Simulation summary

According to r2SCAN+rVV10, polar orthorhombic (Pca21) Hf0.5Zr0.5O2 with Y on 12.5% of the cation sites and Mo on 6.25% of the cation sites (stress-free, one quasi-random Hf13Zr13Y4Mo2O64 cell) has a mean Bader charge of Y of 2.25 e, a mean Bader charge of Hf of 2.73 e, a mean Bader charge of Zr of 2.68 e, a mean Bader charge of Mo of 2.84 e and a mean Bader charge of O of -1.33 e.

At the r2SCAN+rVV10 level, Y,F-codoped polar orthorhombic Hf0.5Zr0.5O2 (Pca2₁) with Y on 12.5% of cation sites and F on 6.25% of anion sites (stress-free, one quasi-random Hf14Zr14Y4O60F4 cell) shows a mean Bader charge of Y of 2.26 e, a mean Bader charge of Hf of 2.73 e, a mean Bader charge of Zr of 2.69 e, a mean Bader charge of O of -1.36 e and a mean Bader charge of F of -0.82 e.

At the r2SCAN+rVV10 level, Y,H-codoped polar orthorhombic HfO2 (Pca2₁) with Y on 3.12% of cation sites and H on 1.56% of anion sites (stress-free, one quasi-random Hf31YO63H cell) shows a mean Bader charge of Y of 2.23 e, a mean Bader charge of Hf of 2.73 e, a mean Bader charge of O of -1.37 e and a mean Bader charge of H of -0.66 e.

At the r2SCAN+rVV10 level, HfO2:Y (Pca2₁, 6.25% cation-site substitution, 1.56% of O sites vacant for charge balance) (clamped to the polar phase's (001) plane at -1% biaxial strain, in its own lowest orientation, one quasi-random Hf30Y2O63 cell) shows a mean Bader charge of Y of 2.23 e, a mean Bader charge of Hf of 2.73 e and a mean Bader charge of O of -1.37 e.

At the r2SCAN+rVV10 level, (Y, V) co-doped monoclinic HfO2 (P21/c) with 3.12% Y and 3.12% V on the cation sites (stress-free, one quasi-random Hf30YVO64 cell) shows a mean Bader charge of Y of 2.23 e, a mean Bader charge of Hf of 2.72 e, a mean Bader charge of V of 2.34 e and a mean Bader charge of O of -1.35 e.

At the r2SCAN+rVV10 level, polar orthorhombic (Pca21) ZrO2 with Y on 12.5% of the cation sites and compensating vacancies on 3.12% of the O sites (clamped to the polar phase's (111) plane at +2% biaxial strain, in its own lowest orientation, one quasi-random Zr28Y4O62 cell) (remark: the best-oriented polar phase is strongly distorted) shows a mean Bader charge of Y of 2.26 e, a mean Bader charge of Zr of 2.68 e and a mean Bader charge of O of -1.36 e.